Calculations on a free-standing 2D crystal of Pb3BrCl5 with PET-OMat-S (machine-learned potential) (remark: doubtful: the cell and its end members may not have kept one structure) yield a mixing energy relative to isostructural PbBr2 and PbCl2 sheets of 0.073 meV/atom.